bcc tungsten(100) deposited on magnesium phosphide (110) by r2SCAN+rVV10 with HSE06 band edges (remark: this method failed a lab check: a barrier's change between two metals on one substrate) => Schottky barrier height for electrons 0.722 eV, Schottky barrier height for holes 1.51 eV
Ag1 B1 C4 N4 (P-43m, cubic) by G0W0 from r2SCAN (with r2SCAN's spin-orbit coupling added) => smallest vertical gap minus band gap by single-shot GW including spin-orbit effects 0.06 eV
strontium titanate (110) deposited on lanthanum scandate (100) by r2SCAN+rVV10 => interfacial work of separation 2.84 J m⁻², shortest distance across the interface 1.96 Å, dipole-induced potential shift at the interface 0.249 eV
Fm-3m Cu(111) on Pmn21 Cu2MgSiSe4(010) by r2SCAN+rVV10 with HSE06 band edges (remark: this method failed a lab check: a barrier's change between two metals on one substrate) => Schottky barrier height for electrons 0.837 eV, Schottky barrier height for holes 1.28 eV
PtTeS/molybdenum ditelluride van der Waals heterostructure by HSE06 with r2SCAN's spin-orbit shift (remark: unreliable, as it has next to no gap) => calculated energy gap of MoTe2 1.37 eV, calculated energy gap of PtTeS 1.23 eV
CaLa5S8 (I-4) by r²SCAN => bulk modulus 72 GPa
LuSn in contact with a-ZrO2 by r2SCAN with HSE06 band edges (remark: a learned potential made the glass; doubtful) => Schottky barrier height for holes 4.32 eV
Fd-3m Ge(111) on P2/c MgWO4(010) by r2SCAN+rVV10 => interfacial work of separation 0.426 J m⁻², shortest distance across the interface 2.13 Å, dipole-induced potential shift at the interface 1.41 eV
Fm-3m ZrN(100) on I-4 BAsO4(100) by r2SCAN+rVV10 => shortest distance across the interface 1.98 Å, dipole-induced potential shift at the interface -4.73 eV
In0.75Al0.25P0.9375Sb0.0625/cadmium sulfide interface grown on In0.75Al0.25P0.9375Sb0.0625(110) by HSE06+SOC => band offset VBM(In0.75Al0.25P0.9375Sb0.0625) − VBM(CdS) 0.987 eV, calculated energy gap of In0.75Al0.25P0.9375Sb0.0625 1.64 eV, calculated energy gap of CdS 2.10 eV
titanium hydride (101) deposited on neodymium antimonide (100) by r2SCAN+rVV10 => interfacial work of separation 1.16 J m⁻², shortest distance across the interface 2.34 Å, contact potential difference Φ(TiH2) − Φ(NdSb) 0.0963 eV
F-43m BeSe(110) on Ia-3 Sc2O3(110) by r2SCAN+rVV10 => interfacial work of separation 1.74 J m⁻², shortest distance across the interface 1.56 Å, dipole-induced potential shift at the interface 2.99 eV
dititanium nitride (210) deposited on praseodymium oxyiodide (001) by r2SCAN+rVV10 (remark: this method failed a lab check: work of separation) => interfacial work of separation 0.580 J m⁻²
vanadium disilicide/AlGaSb2(110) stack by r2SCAN with HSE06 band edges (remark: this method failed a lab check: a barrier's change between two contacts on one III–V crystal; this method failed a lab check: a barrier's change between two nitrides or other such compounds on Si or Ge) => Schottky barrier height for electrons 0.227 eV, Schottky barrier height for holes 0.621 eV
tantalum dioxide (100) deposited on Y2MoO6(110) by r2SCAN+rVV10 => shortest distance across the interface 1.86 Å, dipole-induced potential shift at the interface -1.01 eV
zirconium diboride (10-11) deposited on barium chloride (001) by r2SCAN+rVV10 => shortest distance across the interface 2.04 Å, dipole-induced potential shift at the interface 1.74 eV